Calculated properties

Calculations on millerite (nickel(II) sulfide) (R3m, no. 160) with r²SCAN+rVV10 yield a site-resolved spin magnetic moment of Ni of 0.29 μB. In experiments on NiS (B8, P63/mmc), the ordered moment is 1.5 μB (for Ni, 0 K).
Calculations on nickel niobate (NiNb2O6) (Pbcn, no. 60) with AM05 yield a site-resolved spin magnetic moment of Ni of 1.48 μB.
With AM05, we obtain for Ni2VGa (Fm-3m) a site-resolved spin magnetic moment of Ni of 0.00 μB and a site-resolved spin magnetic moment of V of 0.00 μB.
With r²SCAN+D3, we obtain for Li3NiCoMnO6 (C2) a site-resolved spin magnetic moment of Ni of 1.60 μB and a site-resolved spin magnetic moment of Mn of 2.53 μB.